DFT results

Compound	Symmetry	measured	Theory	Remark	Result
cubic AsCu3Se4	P-43m	AsCu3Se4 (I-42m): thermal conductivity 1.9 W/(m K) (300 K)	PET-OMat-S (machine-learned potential)	metallic, and in good metals electrons carry most of the heat; the lattice part leaves out scattering by electrons, so may be too high	r²SCAN Wiedemann-Franz electronic thermal conductivity κel at room temperature 16.00 W/(m K); lowest zone-center optical phonon frequency (negative if imaginary) 52.67 cm^-1; directionally averaged lattice thermal conductivity κL at room temperature 3.107 W/(m K); average lattice thermal conductivity of the isotopically pure crystal at room temperature 3.126 W/(m K)
orthorhombic Cu2GeTe3	Imm2	Cu2GeTe3 (phase not stated): thermal conductivity 0.13 W/(cm K) (300 K, with excess Ge)	DFT-PBEsol	metallic, and in good metals electrons carry most of the heat; the lattice part leaves out scattering by electrons, so may be too high	electron thermal conductivity at room temperature via the Wiedemann–Franz relation (PBEsol including spin–orbit interaction) 9.800 W/(m K); lowest zone-center optical phonon frequency (negative if imaginary) 46.13 cm^-1; directionally averaged lattice thermal conductivity κL at room temperature 9.467 W/(m K); average lattice thermal conductivity of the isotopically pure crystal at room temperature 9.712 W/(m K)